DFT results

La3Ag2Zn (space group P4/mmm), (110) surface, 5.3 Å film; r2SCAN; average nearest-neighbor distance: 3.053 angstrom; slab thickness between the outermost nuclei: 2.880 angstrom; minimum interatomic distance: 3.043 angstrom